| formula | space group | system | method | remark | result |
|---|---|---|---|---|---|
| (100)-oriented Si<sub>0.5</sub>Ge<sub>0.5</sub> (2×1 surface reconstruction, termination of 1 Cl/dimer atom) | - | recoil ejection of SiCl from the surface, kick 25° from the outward normal at a random open azimuth to the group SiCl as a whole, which has 3 Si-Ge bonds to the surface and whose Si lies 2.03 Å below the highest atom, 1.22 nm² cell at 0 K, one trajectory after a recoil of 7.851 eV | r2SCAN molecular dynamics | - | largest displacement in the slab (as the SiCl comes clear) 0.55 Å |
| substitutional Cl at the O site in low-density amorphous InGaZnO<sub>4</sub> (ρ = 5.24 g/cm³) | - | - | HSE06 | a learned potential made the glass; not checked against measurements; only 4 of 8 sites gave a value; a lower hop is often missed; one hop doesn't show how mobile it is; the sites that gave a value needn't be typical | standard deviation over sites of the lowest single-hop barrier (charge +1, Cl moves to another place) 0.92 eV |
| the aqueous oxidation of the Ge-Ge bond of GeH2(OH)-GeH3 (a cluster model of germanium) by ClO⁻ | - | 3 further explicit waters, etchant at 1 mol/L, multistep oxidation | B3LYP-D4/C-PCM | this method missed its lab check; only the oxidant's O transfer was searched, and its Cl transfer may be much faster; ωB97M-V's barriers for Ge and SiGe are far above those from measured etch rates | Gibbs energy rise at 25 °C (between the two points that set ωB97M-V's barrier) 72.4 kJ/mol |
| combined attack of H<sub>3</sub>PO<sub>4</sub>(aq) and H<sub>3</sub>O⁺(aq) that cleaves the Si–N bond in silicon nitride modeled as the cluster Si(NH<sub>2</sub>)<sub>2</sub>(OH)-N(SiH<sub>3</sub>)<sub>2</sub> | - | associative reaction path, 1 M etchant as a preformed complex, 3 added explicit waters | LC-ωPBE-D3(BJ)/SMD//B3LYP-D4 | this method missed its lab check | Gibbs energy of the fourth transition state relative to the separated reactants (H transfer, 25 °C) -46.9 kJ/mol; Gibbs energy of the fourth intermediate relative to the separated reactants (adduct, 25 °C) -84.5 kJ/mol; Gibbs energy of the fifth transition state relative to the separated reactants (Si-N breaks, 25 °C) -60.8 kJ/mol; Gibbs energy of the product complex relative to the separated reactants (25 °C) -117.7 kJ/mol |
| substitutional F on the O site in amorphous Ga-Zn-O (Ga:Zn = 1:5) | - | mean over sites, Fermi level at the conduction band minimum, against ½F<sub>2</sub> and ½O<sub>2</sub> | HISS | a learned potential made the glass; not checked against measurements | formation energy (charge +1) -0.25 eV |
| RhAl | Pm-3m, cubic | W diffusion by exchange with a vacancy, on the Rh sublattice, in a pair with one Rh vacancy | RPBE on r2SCAN geometries | not checked against measurements; activation energies built on it missed their lab check | migration barrier (in all three dimensions) 3.46 eV; top of the highest hop in which the guest moves (above the lowest guest-vacancy pair) 3.46 eV |
| single chromium adatom at an A-type step, with its square microfacet, on Ru(0001) | - | - | r2SCAN+rVV10 | functionals disagree on its spin; the slab's magnetism may be an artefact | energy at the step's foot relative to the terrace -0.951 eV |
| Ge in fcc Ir at the Σ = 11 symmetric tilt boundary, GB plane (113), rotation axis [1-10] | - | solute coverage of one atom per 0.86 nm² | RPBE | the same calculation in r2SCAN missed its lab check | segregation energy from a substitutional site in bulk Ir (negative if bound) (most stable site) -0.54 eV |
| the reaction MoBr4* + SiCl3* → MoBr3* + SiBrCl3* on Si-terminated hexagonal MoSi2(10-11) | - | - | harmonic transition-state theory on rev-vdW-DF2 | this method missed its lab check on barriers; the surface itself rearranges | log10 of the forward rate constant in s⁻¹ (200 °C, per site at unit coverages) -6.4; log10 of the forward rate constant in s⁻¹ (300 °C, per site at unit coverages) -3.1; log10 of the forward rate constant in s⁻¹ (400 °C, per site at unit coverages) -0.7; log10 of the backward rate constant in s⁻¹ (300 °C, per site at unit coverages) 0.1 |
| NbP | I4<sub>1</sub>md, tetragonal | (001) slab, NbAs-type structure, relaxed 1×1 slab of 17.2 Å, cut between atomic planes spaced 1.91 Å, one face ending in Nb and the other in P, P-terminated face, P atom farthest out | r2SCAN | r2SCAN probably overstates the clean faces' magnetism; the clean faces are a reconstruction, which may need heat to form | outward displacement from the bulk site -0.02 Å; lateral displacement from the bulk site 0.00 Å; Bader charge -0.96 e; shortest P-Nb distance 2.533 Å |
| IrAl | Pm-3m | Br migration by the interstitial mechanism, at the highest saddle for diffusion in three dimensions, Br next to 4 Al and 2 Ir | r2SCAN | the real crystal is probably full of vacancies, unlike this ideal one | Bader charge of Br -0.92 e; Bader volume of Br 16.2 Å³ |
| amorphous InZnO_x (In/Zn = 1/5) | - | O atom (bonded to 4 Zn at 1.96 to 2.19 Å), no defects, quench #6 | r2SCAN with semicore states | such values missed their lab check; a learned potential made the glass | quadrupole coupling C_Q of ¹⁷O -2.07 MHz |
| amorphous InZnO_x (In/Zn = 5/1) | - | In atom (bonded to 6 O at 2.04 to 2.47 Å), no defects, quench #6 | LAK on r2SCAN geometries | such values missed their lab check, which had only other elements; a learned potential made the glass | quadrupole coupling C_Q of ¹¹⁵In -222 MHz |
| RuSi | Pm-3m, cubic | (110)[001] shear superimposed on a constant hydrostatic tensile stress of 2 GPa, other stress components relaxed, stress and strain relative to the hydrostatic state | r2SCAN | past the first instability in r2SCAN | distance between the Ru-Si neighbours that the load stretches most (at 35% shear strain) 3.178 Å |
| R3m InGaZnO<sub>4</sub> with Hf substituted for 4% of the Zn atoms (4.9×10²⁰ cm⁻³) | - | gallium and zinc occupying different crystal layers, neutral dopant superlattice, r2SCAN cell parameters of the undoped host, SOC excluded | r2SCAN | not checked against measurements | Fermi level above the conduction band edge (undoped host with as many electrons in rigid bands) 1.135 eV; density of states at the Fermi level (undoped host with as many electrons in rigid bands) 1.7e+21 per eV per cm³ |
| monoclinic HfO<sub>2</sub> | - | Hf-site Al next to Hf-site W, ground-state configuration in each charge state | r2SCAN | the supercell may bias an open shell's anisotropy; not checked against measurements | lowest principal value of the elastic dipole (positive if it expands the crystal) (charge -1, Fermi level at the valence band top) -19.7 eV; middle principal value of the elastic dipole (positive if it expands the crystal) (charge -1, Fermi level at the valence band top) -6.4 eV; highest principal value of the elastic dipole (positive if it expands the crystal) (charge -1, Fermi level at the valence band top) -4.9 eV |
| Be | P6<sub>3</sub>/mmc, hexagonal | sheared along [1-100] on (0001), cell otherwise free to relax | r2SCAN | - | true shear stress (at 14.9% shear strain) 17.0 GPa; true shear stress (at 15.8% shear strain) 16.1 GPa; true shear stress (at 17.5% shear strain) 11.9 GPa |
| amorphous phase of ZnSnO<sub>3</sub> | - | reaction Sn-O + H2O → Sn-OH + H-O of one molecule with one Sn-O bond, one scissile bond (2.15 Å, chosen for a low TS), attacked Sn center bound to 6 O, leaving-group O to 2 Sn and 1 Zn at 102° and 103° to the scissile bond | r2SCAN+rVV10 | not checked against measurements; a learned potential made the glass; other bonds change too; the search is unsure in glasses with a metal | energy of the molecule beside the bond before it reacts (relative to the free gas and the empty glass) -0.52 eV |
| Si–N bond cleavage in Si(NH<sub>2</sub>)<sub>3</sub>-NH<sub>2</sub> (silicon nitride cluster model) via acid hydrolysis with aqueous H<sub>3</sub>O⁺ | - | 1 M etchant, no further explicit water, associative path | LC-ωPBE-D3(BJ)/SMD//B3LYP-D4 | this method missed its lab check; the change with temperature is unreliable; with so few waters the barrier may be far off; ωB97M-V's Si-N barriers are far below those from measured etch rates | log10 of the Eyring rate per bond in s⁻¹ (80 °C, 1 mol/L of etchant) 3.7; log10 of the Eyring rate per bond in s⁻¹ (160 °C, 1 mol/L of etchant) 5.1 |
| second intermediate in the aqueous cleavage of the Si-Si bond of Si(OH)3-SiF3 (a cluster model of silicon) by water | - | 3 further explicit waters, in pure water, associative path; at this point: with the bond broken and a new group on the center | B3LYP-D4/C-PCM | - | Si-Si distance (bond to the leaving group) 4.189 Å |
| t-ZrO<sub>2</sub> (101) slab in vacuum (P42/nmc, 6 cation layers) | - | indexed on a 3.6 × 3.6 × 5.2 Å cell, bare, doped with 1 N for O and 1 F for O per 45 Å² cell, dopants in the middle layers | r2SCAN on r2SCAN+rVV10 geometries | not checked against measurements | solution energy (taking up HF and NH3 and giving off H2O) 1.850 eV per N; magnitude of the change on doping in the vacuum-level step 0.19 eV |
| cassiterite (SnO<sub>2</sub>) | - | O-site F next to O-site N, charge 0, C2v symmetry, local vibrational mode: the 2nd highest of 3 | r2SCAN | its lab check passed, but had no case like this; may lie within the host's longitudinal optical band | harmonic wavenumber 791 cm-1 |
| zinc blende AlN with Be on 12.5% of the cation sites and Ge on 12.5% of the cation sites | - | stress-free, one quasi-random Al36Be6Ge6N48 cell | r2SCAN+rVV10 | not checked against measurements | energy relative to the wurtzite phase 5.1 meV per formula unit |
| TiSi | Pnma, orthorhombic | Zn diffusion by exchange with a vacancy, substituting for Si, with an Si vacancy partner, cell setting b < c < a | optB86b-vdW on r2SCAN geometries | not checked against measurements; activation energies built on it missed their lab check | migration barrier (along [100]) 2.82 eV; upper bound on the migration barrier (in all three dimensions) 2.90 eV; top of the highest hop in which the guest moves (above the lowest guest-vacancy pair) 2.67 eV |
| an O vacancy with added 2 H near the interface of Al2O3 on GaN(0001) | - | 4.8 Å into the amorphous Al2O3 from interface 1, the Ga face, (0001), of GaN against Al2O3 | HSE06 | one site in one model; a metastable level; the passivant doesn't stay bonded at the defect; a nearby site is lower; a lower state of another sort isn't counted; this method missed its lab check | transition level above valence band of GaN (+4/+3) 2.15 eV |
| nitrogen dangling bond with two Si neighbours and one Ga neighbour plus an added H atom, near the interface of Si<sub>3</sub>N<sub>4</sub> grown on the polar faces of Al<sub>0.25</sub>Ga<sub>0.75</sub>N | - | 1.4 Å deep in a-Si<sub>3</sub>N<sub>4</sub> beyond interface no. 1 (metal-polar Al<sub>0.25</sub>Ga<sub>0.75</sub>N(0001)) | HISS | one site in one model; a metastable level in HSE06; a lower structure may be missing; the defect moves or rebonds away from this site; the carrier is trapped on other atoms nearby; the same calculation in HSE06 missed its lab check | transition level above valence band of Al0.25Ga0.75N (+1/0) 1.27 eV |
| NbAl<sub>3</sub> | I4/mmm, tetragonal | Be diffusion by exchange with a vacancy, on the Al sublattice, in a pair with one Al vacancy | r2SCAN | - | Bader charge of Be (in the lowest state) 0.28 e; magnetic moment of Be (in the lowest state) 0 μB; relaxation volume (in the lowest state) -6.9 Å³; shortest Be-Nb distance (in the lowest state) 2.67 Å; shortest Be-Al distance (in the lowest state) 2.81 Å |
| Si-O bond cleavage in SiF<sub>3</sub>-OSiH<sub>3</sub> by H2O(aq) aided by AcOH, with SiF<sub>3</sub>-OSiH<sub>3</sub> as a model cluster for SiO<sub>2</sub> | - | explicit solvation by 3 further H2O, 1 mol dm⁻³ etchant, by an associative mechanism | r2SCAN-D4/SMD//B3LYP-D4 | this method missed its lab check; the change with temperature is unreliable | log10 of the Eyring rate per bond in s⁻¹ (80 °C, 1 mol/L of etchant) 7.5 |
| amorphous In-Ga-Zn oxide (In:Ga:Zn = 3:2:1) | - | O atom (bonded to 3 In and 1 Ga; 2.99 Å from the defect) at interstitial H (charge -1; as a hydroxyl; nearest metals In at 2.6 Å, Zn at 2.6 Å, In at 2.7 Å, Ga at 2.8 Å and Ga at 3.0 Å) | r2SCAN | such values missed their lab check; a learned potential made the glass; it may ionize in a larger cell; metals trap two of the electrons, and in HSE06 such forms are almost never as stable as charge +1 | quadrupole coupling C_Q of ¹⁷O 2.42 MHz; field-gradient asymmetry η 0.27 |
| amorphous Ga-Zn oxide (Ga:Zn = 1:2) | - | O atom (bonded to 1 Ga and 3 Zn; 3.97 Å from the defect) at an O vacancy holding one H (charge +1; as H on metal; the missing O was bonded to 1 Ga and 3 Zn; nearest metals Ga at 1.7 Å, Zn at 2.2 Å, Zn at 2.3 Å, Zn at 2.6 Å and Zn at 3.4 Å) | r2SCAN | such values missed their lab check; a learned potential made the glass | quadrupole coupling C_Q of ¹⁷O 2.80 MHz; field-gradient asymmetry η 0.68 |
| gaseous Et2S2 | - | name: diethyl disulfide | binary-encounter-Bethe (BEB) theory on G0W0 levels//ωB97X-D3(BJ) | not checked against measurements | electron-impact ionization rate coefficient (Maxwellian electrons, kT = 2 eV) 7.3e-16 m³/s; electron-impact ionization rate coefficient (Maxwellian electrons, kT = 3 eV) 5.2e-15 m³/s; electron-impact ionization rate coefficient (Maxwellian electrons, kT = 5 eV) 3.1e-14 m³/s; electron-impact ionization rate coefficient (Maxwellian electrons, kT = 10 eV) 1.5e-13 m³/s |
| cubic SrTiO<sub>3</sub> | - | Sr-site Er, using elemental reference phases for the atomic chemical potentials | rev-vdW-DF2 with HSE06 band edges | the guest's 4f shell is frozen; not checked against measurements | formation energy with Fermi level in mid gap -1.44 eV; most stable charge with Fermi level in mid gap 1 e |